Calculated properties

Ga₂CS in R3m
functional: LDA
remark: doubtful
volume: 15.8 Å³/atom

PdAuSn₈ in C222, -2.25% biaxial strain in the (001) plane
functional: PET-MAD-S 1.6 (machine-learned potential)
energy relative to the unstrained cell: 7.307 meV/atom
mean in-plane stress, positive in tension: -2.176 GPa

Ga₃P₂N in Cmc2₁, +0.8% uniaxial strain along [001]
functional: GGA-PBEsol
longest distance from Ga to its first shell of neighbours: 2.010 Å
mean transverse strain: -0.135 %

Sc3In2N5 in R-3m, +2% uniaxial strain along [0001]
functional: PET-OMAD-S+D3(BJ) (machine-learned potential)
volume: 11.6 Å³/atom